Al(CH3)2 at Al-terminated TiAl(110) (γ phase) precovered by 7.3 I per nm², simulation cell of 1.37 nm² in the surface plane by rev-vdW-DF2 (remark: the surface itself rearranges; the layer rearranges into a lower form than its reference; an adsorbed state may be short-lived; the layer has a lower arrangement that the search missed; the search may have missed a lower arrangement of the layer; may include a further rebuilding of the surface) → Al–C bond distance in the adsorbate 1.96 angstrom, C–H bond distance in the adsorbate 1.10 angstrom